Calculated properties

[r2SCAN meta-GGA] Co3LaNi2 [P6/mmm]: colour CIELAB (L*) = 80, colour CIELAB (a*) = 4, colour CIELAB (b*) = 0.00, colour CIELAB (C*) = 4
[r2SCAN meta-GGA] Pt3Ti [Pmmn]: states at the Fermi level = 0.38 per eV per atom
[r2SCAN+rVV10] Ba5OS4 [I4]: mean Bader basin volume (Ba) = 27.6 Å³, mean Bader basin volume (O) = 21.9 Å³, mean Bader basin volume (S) = 36.2 Å³
[r2SCAN meta-GGA] Ba3CoON2 [P4/mmm]: bulk modulus = 66 GPa